First-principles data

* individual nickel atom adsorbed on the (111) surface of rhodium under an equibiaxial compressive strain of 3%: GGA-PBEsol (remark: functionals disagree on its spin) minimum adatom–Rh distance in the ground-state adsorption geometry 2.38 Å, height h at the preferred adsorption site, above the top atom of the clean surface 1.86 Å, Bader charge in the most favourable adsorption site 0.19 e, adatom spin moment magnitude (Hirshfeld) at the preferred adsorption site 0.00 Bohr magnetons, energy of the hcp hollow relative to the fcc hollow 0.038 eV